Calculated properties

Crystal	Space group	Method	Result
PuKP2S7	#14	HSE06	calculated band gap Eg 3.15 eV
SnMn2K3Br9	#164	HSE06	magnitude of the largest Mn magnetic moment within atomic spheres 4.50 Bohr magnetons
La2NiSnO6	P21/c	r2SCAN+U	energy offset ΔE to the next same-spin valence band 0.05 eV
Ca4RhGa	C2/c	r²SCAN	volume 28.6 Å3/atom